{"compound": "RuRhNi2", "space_group": "I-4m2", "system": "(100) surface, 3.6 Å film", "method": "HSE12s", "calculated band gap [eV]": 0.00}
{"compound": "3R-niobium diselenide", "system": "point defect S_Se (site 1 of 2), site fraction 1/32", "method": "r2SCAN+D3(BJ)", "remark": "doubtful: the cells may differ in a second way, such as a distortion that only some of them made, so their differences needn't come from the stated change", "density of states within about 0.4 eV of the Fermi level [states/eV per atom]": 0.646}
{"compound": "Mo3W3TaN7", "space_group": "Cm", "method": "r2SCAN meta-GGA", "density of states within about 0.4 eV of the Fermi level [states/eV per atom]": 0.476}
{"compound": "TiPo", "space_group": "P63/mmc", "system": "(10-10) facet, film 12.9 angstroms in thickness", "method": "r2SCAN+SOC", "work function [eV]": 3.84}
{"compound": "Al3Ga3As4Sb2", "space_group": "Pmm2", "system": "neutral point defect Al_i, supercell size: 24 atoms, reference: pure elements", "method": "r2SCAN-L", "formation energy [eV]": 2.92}
{"compound": "YSc2In3N6", "space_group": "Cm", "method": "DFT (PBEsol)", "formation energy [eV/atom]": -0.89}
{"compound": "Si2Sb2Te3S3", "space_group": "P1", "method": "SevenNet-l3i5+D3(BJ) (machine-learned potential)", "volume [Å³/atom]": 26.9}
{"compound": "V4N3", "space_group": "I4/mmm", "system": "point defect Fe_V (5-fold site), site fraction 1/20", "method": "r2SCAN+rVV10", "remark": "doubtful", "density of states within about 0.4 eV of the Fermi level [states/eV per atom]": 0.558, "spin polarisation near the Fermi level [%]": 4.20, "net spin moment of the cell [μB]": 6.053, "largest spin moment on one atom [μB]": 3.097}
{"compound": "Ir3Mg", "space_group": "I4/mmm", "system": "neutral point defect V_Ir (site 1 of 2), 32-atom host supercell", "method": "r2SCAN+SOC", "density of states within about 0.4 eV of the Fermi level [states/eV per atom]": 0.745}
{"compound": "CuFe4Hf5", "space_group": "P4/mmm", "method": "DFT-LDA", "calculated band gap [eV]": 0.00}
{"compound": "Sc2S3 (scandium(III) sulfide)", "space_group": "Fddd", "system": "point defect Ru_Sc (site 2 of 2), site fraction 1/16", "method": "r2SCAN meta-GGA", "lattice constant a [Å]": 7.364, "lattice constant b [Å]": 10.34, "lattice constant c [Å]": 22.08, "mean distance from the doped site to its 6 nearest neighbours [Å]": 2.471, "change in volume per atom [%]": -1.617}
{"compound": "AlSr", "space_group": "P63/mmc", "method": "OFR2", "density of states within about 0.2 eV of the Fermi level [states/eV per atom]": 0.578}